Calculated properties

rev-vdW-DF2 run on HCOOH* + Cl* → HCOO* + HCl* over Mo(321) at an Cl precoverage of 7.2 per nm², lateral cell area: 1.11 nm² (remark: this method missed its lab check on clean surfaces' barriers; the layer rearranges into a higher form than its reference, and a lower one may exist; the barrier may be too high, as the path starts above the reactants' lowest state) finished: barrier height from the separately adsorbed reactants = 1.77 eV
optB88-vdW//rev-vdW-DF2 run on reaction Rh(C2H4)2(acac)* + O* → Rh(CH3C(O)CHC(CH2)O)(C2H4)2* + OH* on Rh(211) precovered with 7.9 O per nm², 1.78 nm² cell, acac: acetylacetonate (remark: the same calculation in rev-vdW-DF2 missed its lab check on clean surfaces' barriers; the surface itself rearranges; the layer rearranges into a higher form than its reference, and a lower one may exist; the barrier may be too high, as the path starts above the reactants' lowest state) finished: barrier height from the separately adsorbed reactants = 1.72 eV